Calculated properties

transition-state theory on r2SCAN+rVV10 predicts that the reaction BuSH → SBu* + H* (by S-H scission, with the H going to the surface's O; BuSH = butanethiol) on Ru(0001) with O adatoms occupying 25% of the hcp hollow sites in a (2×2) array (surface cell area 1.01 nm², p = 10 Pa) (remark: this method missed its lab check on sticking probabilities; the product can fall back, so it assumes a further step that takes 1 s) has a log10 of the site-normalized net reaction rate in s⁻¹ at 150 °C, with competing channels neglected of 4.1, a log10 of the site-normalized net reaction rate in s⁻¹ at 250 °C, with competing channels neglected of 3.6, a log10 of the site-normalized net reaction rate in s⁻¹ at 350 °C, with competing channels neglected of 3.1 and a log10 of the site-normalized net reaction rate in s⁻¹ at 450 °C, with competing channels neglected of 1.7.
transition-state theory on rev-vdW-DF2//r2SCAN+rVV10 predicts that the reaction N-H* + MoCl5 → N-MoCl4* + HCl at a full inhibitor layer of 2,2,6,6-tetramethyl-3,5-heptanedione (enol) (bound by Hthd + NH2* → C11H19O2* + NH3; 1.7 per nm²), less one molecule per cell, on amorphous Si3N4 with 4.3 NH2 and 4.3 NH per nm² (1.16 nm² cell, gas at 10 Pa) (remark: not checked against measurements; an unconfirmed saddle; its edge-sharing tetrahedra may be unusually reactive; one patch of a glass that a learned potential made; the adsorbed precursor is ionized, so this holds only at about one per cell; the reference layer relaxed to a lower form; the slab has a lower form; with estimated vibrations) has a log10 of the site-normalized net reaction rate in s⁻¹ at 250 °C, with competing channels neglected of 3.8, a log10 of the site-normalized net reaction rate in s⁻¹ at 400 °C, with competing channels neglected of 3.3 and a log10 of the site-normalized net reaction rate in s⁻¹ at 550 °C, with competing channels neglected of 2.6.
transition-state theory on r2SCAN+rVV10 predicts that the reaction O-H* + CoCp(CO)2 → O-Co(CO)2* + CpH (CoCp(CO)2 = dicarbonyl(cyclopentadienyl)cobalt) on amorphous Al2O3 surface bearing 7.2 OH groups per nm² (surface cell area 1.11 nm², p = 10 Pa) (remark: this method missed its lab check on sticking probabilities; includes a surface proton's move; one patch of a glass that a learned potential made; the slab has a lower form) has a log10 of the site-normalized net reaction rate in s⁻¹ at 150 °C, with competing channels neglected of -7.9, a log10 of the site-normalized net reaction rate in s⁻¹ at 250 °C, with competing channels neglected of -6.6, a log10 of the site-normalized net reaction rate in s⁻¹ at 350 °C, with competing channels neglected of -5.7 and a log10 of the site-normalized net reaction rate in s⁻¹ at 450 °C, with competing channels neglected of -5.0.
transition-state theory on rev-vdW-DF2//r2SCAN+rVV10 gives the reaction Si-H* + SiMe3(NMe2) → Si-SiMe3* + HNMe2 (SiMe3(NMe2) = (dimethylamino)trimethylsilane) on silicon (100)-(2×1) surface in which every dimer carries one NH2 group and one hydrogen atom (NH2 always on the same side of the row) (surface cell area 1.18 nm², p = 10 Pa) (remark: this method missed its lab check on sticking probabilities; a higher saddle may lie on the way; the saddle covers only part of the step; with estimated vibrations) a log10 of the site-normalized net reaction rate in s⁻¹ at 150 °C, with competing channels neglected of -15.4, a log10 of the site-normalized net reaction rate in s⁻¹ at 250 °C, with competing channels neglected of -13.1, a log10 of the site-normalized net reaction rate in s⁻¹ at 350 °C, with competing channels neglected of -11.5 and a log10 of the site-normalized net reaction rate in s⁻¹ at 450 °C, with competing channels neglected of -10.4.
transition-state theory on r2SCAN+rVV10 gives the reaction Mo(PhEt)2 → C16H19Mo* + H* (by C-H scission; Mo(PhEt)2 = bis(ethylbenzene)molybdenum) on bare molybdenum(110) (surface cell area 1.12 nm², p = 10 Pa) (remark: this method missed its lab check on sticking probabilities; a lower path may exist; a structure isn't fully relaxed; crowded by its periodic images; the adsorbed molecule has a nearly broken bond) a log10 of the site-normalized net reaction rate in s⁻¹ at 150 °C, with competing channels neglected of 4.2, a log10 of the site-normalized net reaction rate in s⁻¹ at 250 °C, with competing channels neglected of 4.1, a log10 of the site-normalized net reaction rate in s⁻¹ at 350 °C, with competing channels neglected of 4.1 and a log10 of the site-normalized net reaction rate in s⁻¹ at 450 °C, with competing channels neglected of 4.0.
transition-state theory on rev-vdW-DF2//r2SCAN+rVV10 predicts that the reaction C3H9OSi* + H* → C3H10OSi at a full inhibitor layer of methoxytrimethylsilane (bound by SiMe3(OMe) + H* → SiC3H9* + CH4O; 2.5 per nm²) on amorphous HfO2 surface bearing 6.7 OH groups per nm² (simulation cell cross-section 1.19 nm²) (remark: r2SCAN+rVV10 missed its lab check on layers' densities and losses; one patch of a glass that a learned potential made) has a log10 of the site-normalized net reaction rate in s⁻¹ at 150 °C, with competing channels neglected of -4.7, a log10 of the site-normalized net reaction rate in s⁻¹ at 250 °C, with competing channels neglected of -0.3, a log10 of the site-normalized net reaction rate in s⁻¹ at 350 °C, with competing channels neglected of 2.6 and a log10 of the site-normalized net reaction rate in s⁻¹ at 450 °C, with competing channels neglected of 4.7.
transition-state theory on rev-vdW-DF2//r2SCAN+rVV10 predicts that the reaction O-H* + BuCHCH2 → O-(BuCHCH2·H)* (BuCHCH2 = 1-hexene) on amorphous SiO2 surface bearing 4.1 OH groups per nm² (surface cell area 1.45 nm², p = 10 Pa) (remark: this method missed its lab check on sticking probabilities; a higher saddle may lie on the way; an unconfirmed saddle; an upper limit; from a constrained structure, not a true saddle; one patch of a glass that a learned potential made; the product can fall back, so it assumes a further step that takes 1 s; the slab has a lower form) has a log10 of the site-normalized net reaction rate in s⁻¹ at 150 °C, with competing channels neglected of -9.0, a log10 of the site-normalized net reaction rate in s⁻¹ at 250 °C, with competing channels neglected of -7.4, a log10 of the site-normalized net reaction rate in s⁻¹ at 350 °C, with competing channels neglected of -6.8 and a log10 of the site-normalized net reaction rate in s⁻¹ at 450 °C, with competing channels neglected of -7.7.
transition-state theory on optB88-vdW//r2SCAN+rVV10 gives the reaction Ru(EtCp)2 → Ru(EtCp)* + EtCp* (Ru(EtCp)2 = bis(ethylcyclopentadienyl)ruthenium) at a full inhibitor layer of butylphosphonic acid (bound by BuPO3H2 → PC4H10O3* + ½ H2; 5.4 per nm²), less one molecule per cell, on bare copper(111) (surface cell area 1.48 nm², p = 10 Pa) (remark: not checked against measurements; a surface atom is drawn up, over an unknown barrier; from a constrained structure, not a true saddle; the final products' energy is unknown; the inhibitors move aside, over an unknown barrier; the reference layer relaxed to a lower form; with estimated vibrations) a log10 of the site-normalized net reaction rate in s⁻¹ at 150 °C, with competing channels neglected of -34.0, a log10 of the site-normalized net reaction rate in s⁻¹ at 250 °C, with competing channels neglected of -27.6 and a log10 of the site-normalized net reaction rate in s⁻¹ at 350 °C, with competing channels neglected of -23.2.